First-principles data

We ran r²SCAN+D3(BJ) on BaSrAs4F16 [C2/m] and found that its mean distance from Ba to its 14 nearest neighbours is 3.125 Å and its mean distance from Sr to its 14 nearest neighbours is 2.998 Å.